Simulation summary

With r²SCAN with spin-orbit coupling, we obtain for HgMg3Te4 (P-43m, no. 215) a spin-orbit split-off energy Δ_SO (r2SCAN) of 0.793 eV, a r2SCAN spin splitting at the valence band maximum of 0.000 meV, a spin splitting at the bottom of the conduction band with the r2SCAN meta-GGA of 0.000 meV, a CBM k-linear spin-splitting strength (r2SCAN+SOC) of 0.00 eV Å and a r2SCAN Rashba fraction of the CBM spin texture of 0.00 %.